Within HSE06, CaAgCl3 [R3c, No. 161] is found to have a computed electronic band gap of 4.28 eV.